Computed values

B3LYP-D4/C-PCM predicts that the first TS on the W–O cleavage pathway for F⁻ attack on the WO₃ model cluster WO₂(OH)-OWO₂OH in aqueous solution (2 further explicit waters, etchant at 1 mol/L, a path on which the metal first binds the new group; at this point: W-F forms) has a W–O(leaving group) distance of 1.850 angstrom, a magnitude of the imaginary frequency ν‡ of 104 cm^-1, a d(W–F) of the forming bond of 2.851 angstrom and a bond angle between the attacking and departing groups of 79 deg. HSE06 on r2SCAN+rVV10 geometries predicts that Ge,Ti:Hf₀.₅Zr₀.₅O₂, orthorhombic Pbcn, 3.12% Ge + 3.12% Ti on cation sites (stress-free, one quasi-random Hf15Zr15GeTiO64 cell) (remark: not checked against measurements) has a total energy difference with respect to the polar Pca2_1 polymorph of -2.0 meV per formula unit. PBEsol gives a 1T-HfS₂-monolayer-supported Sn6 cluster (lowest form found, unreacted with the surface) (remark: the same calculation in r2SCAN+rVV10 missed its lab check; the program warned about an electronic state) a cluster binding energy per atom with respect to atoms in vacuum (> 0 if bound) of 2.98 eV. LDA on r2SCAN+rVV10 geometries predicts that a short-circuited TiN(111)/Hf₀.₅Zr₀.₅O₂(001)/TiN(111) capacitor with a polar Pca2_1 film and Ti-terminated electrodes (8 cation planes thick, ordered alloy, rock-salt TiN strained to fit the film, abrupt single-domain model, polarization counted from cubic fluorite, with Nb in place of the metal of the electrode's first plane at its top interface, polarized away from the top interface) (remark: not checked against measurements; the film became distorted at an interface; the reference film became distorted at an interface) has a top-interface electron Schottky barrier shift with respect to the unmodified interface of 0.04 eV. ωB97X-D3(BJ) gives the transition state of the gas-phase protolysis MoF6 + PH3 → Mo(PH2)F5 + HF (singlet path) a bond-forming H···F distance of 1.23 angstrom and a forming-bond H-F Mayer BO of 0.35. HISS gives substitutional fluorine on the oxygen site in wurtzite BeO (P6₃mc) (net spin 0 μB at charge +1 and 1 μB at charge 0) (remark: one charge is never the lowest (negative U); the carrier changes its orbital on the way; from an extrapolated curve; such barriers missed their lab check, and real ones can be far lower) an electron capture barrier E_b (classical, CCD, initial charge state q = +1) of 0.06 eV and a Marcus electron-capture barrier, q = +1 of 0.08 eV. ωB97M-V/SMD//B3LYP-D4 predicts that the aqueous reaction of OH⁻ and N(CH₃)₄⁺ with Si(NHSiH₃)(OH)₂-NHSiH₃ (a model cluster for Si3N4) that breaks the Si–N bond (3 further explicit waters, etchant at 1 mol/L, its parts already together, associative path) (remark: this method missed its lab check) has a ΔG(separated reactants → reactant complex) at 25 °C of -18.7 kJ/mol, a free energy of the Si–O bond-forming transition state TS1 relative to the isolated reactants at 25 °C of 35.1 kJ/mol, a relative Gibbs energy of intermediate 1 (adduct, 25 °C, separated reactants = 0) of 8.0 kJ/mol, a Gibbs free energy of the second transition state (H transfer) relative to the separated reactants at 25 °C of 39.7 kJ/mol, a Gibbs free energy of the second intermediate (adduct) relative to the separated reactants at 25 °C of 31.8 kJ/mol and a G(product complex) − G(separated reactants) at 25 °C of -37.6 kJ/mol. LAK on r2SCAN geometries gives a Zn atom (bonded to 4 O; 3.99 Å from the defect) at interstitial H (charge -1; as H on metal; nearest metals Zn at 1.6 Å, In at 1.9 Å, Zn at 2.2 Å, Zn at 3.1 Å and In at 3.2 Å) in amorphous In-Zn oxide (In:Zn = 1:5) (remark: such values missed their lab check; a learned potential made the glass; usually not the lowest form at this charge; includes a lasting rearrangement of the glass) a zinc-67 quadrupolar coupling C_Q of 23.6 MHz. harmonic transition-state theory on RPBE//rev-vdW-DF2 gives the reaction CH3CH(CH3)OH* → CH3C(CH3)OH* + H* on Ir(111) precovered with 3.1 acac per nm² (1.61 nm² cell, acac: acetylacetonate) (remark: the layer has a lower arrangement that the search missed; the layer rearranges into a higher form than its reference, and a lower one may exist; the search may have missed a lower arrangement of the layer; a lower path, on which other bonds change too, may exist; the barrier may be too low, as DFT didn't follow the whole path; may be too fast, as any rise to the separated fragments isn't counted; the reactant is unbound in this method, so this means little) a 200 °C forward rate constant, log10(k/s⁻¹) of -5.2, a 300 °C forward rate constant, log10(k/s⁻¹) of -2.1 and a 400 °C forward rate constant, log10(k/s⁻¹) of 0.1. PBEsol predicts that Sc-site Ru at the commensurate Al₃Sc(111)/TaN(0001) heterointerface, with TaN in the WC structure type and N-terminated (one solute atom per 0.87 nm², matched at 1:4 surface cells, rotated by 0°, TaN strained by -1.6% and -1.6%) (remark: not checked against measurements; an idealized interface, with no sites tried inside the TaN) has an energy of the solute at its most stable segregation site minus that on a substitutional site in bulk Al₃Sc of -0.47 eV. r2SCAN predicts that Si₂N₂O (Cmc2₁) (sinoite structure, axes c < b < a, in tension along [001], other stresses relaxed) has a stored elastic energy at 1% elongation of 1.2 meV/atom, a stored elastic energy at 2.5% elongation of 7.6 meV/atom, a stored elastic energy at 5% elongation of 30.2 meV/atom, a stored elastic energy at 7.5% elongation of 67.3 meV/atom, a stored elastic energy at 10% elongation of 117.8 meV/atom and a stored elastic energy at 12.5% elongation of 180.4 meV/atom. r2SCAN+rVV10 gives BF₃ on the clean wurtzite ZnO(101̄0) surface (coverage 0.75 per nm², intact) (remark: not checked against measurements) an energy of adsorption, negative when adsorption is favorable of -1.90 eV. DD-PBE0 on HSE06 geometries gives a tantalum interstitial in alpha-Al₂O₃ (charge +2, spin 1/2, about Ci symmetry, nucleus: Ta with 6 O at 2.08 to 2.11 Å and 2 Al at 2.33 Å, part of the defect and with the most spin) (remark: transition-metal guests' couplings missed their lab check; this charge is never the stable one; much of the isotropic part may be the PAW potential's error; the PAW potential made test molecules' isotropic parts too large; the orbital term is left out, and may be large; the isotropic part lacks core polarization) a ¹⁸¹Ta isotropic hyperfine constant a of -661 MHz. PBEsol gives the band of the C-C stretch of CH3 bonded to C (mixed with the symmetric N-C stretch of CH2 bonded to C and N; rock of CH3 bonded to C; the higher in wavenumber of 2 such; 5 modes per cell) at the reacting site after the step O-H* + Hf(NEt2)4 → O-Hf(NEt2)3* + HNEt2 on α-cristobalite SiO2(101) with 4.9 single silanols per nm² (1.6 nm² cell) (remark: not checked against measurements; the product may have lower forms; rough, from few k-points) an I_IR per cell (in-plane, x + y) of 170 km/mol. LAK on r2SCAN geometries gives an O atom (bonded to 4 Zn; 3.21 Å from the defect) at interstitial H (charge +1; as a hydroxyl; nearest metals Zn at 2.3 Å, Zn at 2.5 Å, Zn at 2.5 Å, In at 2.6 Å and Zn at 2.7 Å) in amorphous In-Zn oxide (In:Zn = 1:2) (remark: such values missed their lab check; a learned potential made the glass) a ¹⁷O quadrupolar coupling constant C_Q of 1.99 MHz. PBEsol on r2SCAN geometries predicts that interstitial Cl (2.2 Å into the amorphous Al2O3 from the electrode's outer plane; nearest its centre are Cl at 0.0 Å, Al at 2.2 Å and Mo at 2.5 Å) in a stack of a-Al₂O₃ between two Mo(110) contacts (6.2 extra O/nm²) (remark: atoms' shifts narrowly missed their lab check; one small model of the interface; the stack has a lower, rebuilt form; includes a wider rearrangement of the stack) has a defect-induced initial-state ΔE_B(O 1s) for one atom at a distance of 3.1 Å from the defect center of -0.24 eV, a defect-induced initial-state ΔE_B(O 1s) for one atom at a distance of 3.4 Å from the defect center of -0.29 eV, a defect-induced initial-state ΔE_B(Al 2p) for one atom at a distance of 3.4 Å from the defect center of -0.14 eV and a defect-induced initial-state ΔE_B(Mo 3d) for one atom at a distance of 3.5 Å from the defect center of 0.04 eV. DD-PBE0 on r2SCAN geometries gives an extra Co atom in amorphous La2Hf2O7 (mean over cells' lowest sites) (remark: not checked against measurements; a learned potential made the glass) a (3+/2+) defect level above the top of the valence band of 1.75 eV, a (2+/1+) defect level above the top of the valence band of 3.82 eV and a (1+/0) defect level above the top of the valence band of 4.41 eV. r2SCAN predicts that an O atom (bonded to 4 In; 3.38 Å from the defect) at interstitial H (charge +1; as a hydroxyl; nearest metals Ga at 2.5 Å, In at 2.5 Å, In at 2.6 Å, In at 2.6 Å and In at 3.1 Å) in indium gallium oxide (amorphous, 3 In per 1 Ga) (remark: such values missed their lab check; a learned potential made the glass) has a ¹⁷O quadrupolar coupling constant C_Q of 2.55 MHz and an asymmetry η_Q of the quadrupole coupling tensor of 0.55. r2SCAN predicts that P on Si's site next to interstitial H in ZrSiO4 (I41/amd) (charge 0, Cs symmetry, local vibrational mode: the 2nd highest of 5, a bend or wag of H across its bond to P) has a fraction of the mode's kinetic energy localized on the defect's H atom of 0.94, a mode kinetic energy fraction on O at 1.63 Å from the defect's P of 0.03 and an angle between the c axis and the displacement of the defect H atom of 29 deg. PBEsol gives the band of the Ga-N stretch of NH2 bonded to Ga (mixed with the torsion of NH2 bonded to Ga; 11 modes per cell) on GaN(0001) with 0.75 ML NH₂ and 0.25 ML NH₃ on the top-layer Ga atoms (1.0 nm² cell) (remark: not checked against measurements; the slab has an unscreened polarization field; rough, from few k-points) an I_IR per cell (in-plane, x + y) of 260 km/mol. ωB97M-V/C-PCM//B3LYP-D4 predicts that the aqueous cleavage of the Si-O bond of Si(OH)-O at a corner of the cube Si8O12, whose other corners bear H (a cluster model of SiO2) by water (helped by H3PO4) (3 further explicit waters, etchant at 1 mol/L, associative path) (remark: this method missed its lab check) has a ΔG‡ at 25 °C (maximum rise in G from the reactants or any prior minimum) of 95.5 kJ/mol and a log10 of the pseudo-first-order Eyring rate constant per bond in s⁻¹ at 25 °C and 1 mol/L etchant of -3.9. RPBE//r2SCAN+rVV10 predicts that the reaction O(g) → O(surface) on Ge(110) with a full H monolayer, one per outermost Ge, plus 1.5 adsorbed O per nm² (1.36 nm² cell) (remark: r2SCAN+rVV10 missed its lab check on metals) has an avg. reaction energy, zero to current coverage of -5.24 eV. r2SCAN+rVV10 gives the band of the umbrella of GeH3 bonded to Ge (one mode per cell) at the reacting site after the step GeH4(g) → GeH3* + H* (at two bonded surface atoms (bare Ge and bare Ge)) on Si(110) slab with H atoms on the remaining surface sites (1.3 nm² cell) (remark: not checked against measurements; the product may have lower forms) an out-of-plane IR intensity per cell of 90 km/mol. r2SCAN predicts that an O atom (bonded to 1 In and 2 Ga; 3.04 Å from the defect) at an O vacancy with one H 2.7 Å away (charge -1; as H on metal; the missing O was bonded to 1 Ga and 2 Zn; the metals nearest to the vacant site are Ga at 1.4 Å, Zn at 1.8 Å, Ga at 2.9 Å, Zn at 3.4 Å and Ga at 3.7 Å) in low-density amorphous InGaZnO₄ (5.53 g/cm³) (remark: not checked against measurements; a learned potential made the glass; metals trap two of the electrons, and in HSE06 such forms are almost never as stable as charge +1; without the cell's charged background, about 0.2 eV higher per unit of positive charge; with the core hole its sign may differ) has an initial-state O 1s core-level shift (CLS) from the mean O binding energy in the defect-free film of 0.02 eV and an initial-state ΔBE(O 1s) vs. the same atom without the defect of 0.10 eV.